Calculated properties

Crystal	Symmetry	Case	Method	Remark	Result
TaNb3Co4P4	Pm	+6.75% shear strain between [100] and [001]	LDA	doubtful: the average over energy may be far from the value at the Fermi level itself, and can even change the other way	density of states N(E) averaged over approximately E$_{F}$ ± 0.4 eV 0.700 states/eV per atom
L12 YPd3	Pm-3m	on the lattice of NpPd3	PBEsol	-	density of states N(E) averaged over approximately E$_{F}$ ± 0.4 eV 0.621 states/eV per atom
CoMn$_{2}$Si$_{3}$	No. 65	+4.5% axial strain in the [100] direction	r²SCAN	doubtful: the average over energy may be far from the value at the Fermi level itself, and can even change the other way	density of states N(E) averaged over approximately E$_{F}$ ± 0.4 eV 0.393 states/eV per atom
Au$_{3}$LaO$_{4}$	No. 223	-	HSE06	-	density of states N(E) averaged over approximately E$_{F}$ ± 0.4 eV 0.249 states/eV per atom
Sn2CrTe2F2	P-4m2	+3% biaxial strain in the (001) plane	PBEsol	not the ground state	density of states N(E) averaged over approximately E$_{F}$ ± 0.4 eV 0.582 states/eV per atom; largest atomic spin magnetic moment 3.380 μ_B; E$_{strain}$ 6.936 meV atom⁻¹; direction-averaged in-plane stress σ$_{ip}$ (positive for tension) 1.456 GPa
RuCoNiAl3	P-3m1	P-3m1 order with 0% unlike pairs	LDA	-	density of states N(E) averaged over approximately E$_{F}$ ± 0.4 eV 0.458 states/eV per atom
Cu$_{2}$La$_{2}$S$_{5}$	No. 84	-	BEEF-vdW	-	density of states N(E) averaged over approximately E$_{F}$ ± 0.4 eV 0.347 states/eV per atom
NiCo$_{3}$Ru$_{2}$	No. 6	pressure: 3 GPa	r²SCAN	-	density of states N(E) averaged over approximately E$_{F}$ ± 0.4 eV 1.022 states/eV per atom; DOS spin polarization near E$_{F}$ -26.75 %; largest atomic spin magnetic moment 1.924 μ_B